Simulation summary

[HSE06] diamond cubic Si [Fd-3m], Au on Si's site next to interstitial O, charge 0, spin 1/2, about Cs symmetry: net spin on all the Au atoms = 0.17 electrons, net spin on all the O atoms = 0.00 electrons, net spin on all the Si atoms = 0.83 electrons
[PBEsol on HSE06 geometries] monoclinic HfO2 [P21/c], interstitial Au, charge 0, spin 1/2, about C1 symmetry (remark: this charge is never the stable one): net spin on all the Au atoms = 0.27 electrons, net spin on all the Hf atoms = 0.18 electrons, net spin on all the O atoms = 0.56 electrons